LDA gives wurtzite Al$_{0.67}$Sc$_{0.33}$N containing 16.7 at.% gallium relative to total cations ((0001) film, ε$_{xx}$ = ε$_{yy}$ = 0%, single SQS cell (Al$_{24}$Sc$_{16}$Ga$_8$N$_{48}$), single ferroelectric domain) (remark: the same calculation in r2SCAN+rVV10 missed its lab check) an out-of-plane d$_{33}$,f of a substrate-clamped film of 12.97 pm/V. r2SCAN+rVV10 gives wurtzite AlN containing 33.3 at.% lutetium relative to total cations ((0001) film, ε$_{xx}$ = ε$_{yy}$ = +3%, single SQS cell (Al$_{32}$Lu$_{16}$N$_{48}$), single ferroelectric domain) (remark: this method missed its lab check) an out-of-plane d$_{33}$,f of a substrate-clamped film of 15.86 pm/V. LDA gives Hf$_{0.5}$Zr$_{0.5}$O$_2$ in the polar orthorhombic Pca2_1 phase (ε$_{biax}$ = -1%, (101) film, one Hf$_{16}$Zr$_{16}$O$_{64}$ SQS, monodomain, axes: 1 long, 3 along P (P = 0 in fluorite)) (remark: not checked against measurements) an out-of-plane d$_{33}$,f of a substrate-clamped film of -3.86 pm/V. PBEsol gives Mg-substituted polar orthorhombic HfO$_2$ with Mg on 3.12% of cation sites and 1.56% of the O sites vacant to compensate it (ε$_{biax}$ = -2%, (001) film, one Hf$_{31}$MgO$_{63}$ SQS, monodomain, axes: 1 long, 3 along P (P = 0 in fluorite)) (remark: not checked against measurements) an out-of-plane d$_{33}$,f of a substrate-clamped film of -1.40 pm/V.